Computed values

| Compound | Space group | System | Functional | Remark | Resonant phonon-scattering frequency [THz] |
|---|---|---|---|---|---|
| 3C-silicon carbide | F-43m | carbon vacancies, charge +2 | PBEsol (partly with r²SCAN force constants) + T-matrix | not checked against measurements; the defect's scattering is probably a little low; a weak resonance can come from the cell's size; from a small supercell, whose images affect the defect strongly; a lower structure may have been missed; this charge state may not be the stable one | 5.5 |